| compound | case | functional | remark | total energy minus that of the polar form [meV per 4-atom cell] |
|---|---|---|---|---|
| SnS-type SiSe monolayer | in a form that is relaxed from a start with the two planes slid opposite ways, and the metals close together between the chalcogens, on the polar form's lattice | GGA-PBEsol | not checked against measurements; the gap closes away from the polar form, so it's sensitive to the k-mesh; the gap closes, so it's sensitive to the k-mesh | -722.69 |
| monolayer SnSiSeTe in the SnS structure (Si, Se above, Sn, Te below) | nonpolar reference, at the polar phase's lattice | r2SCAN+rVV10 | not checked against measurements; the gap closes away from the polar form, so it's sensitive to the k-mesh | 876.47 |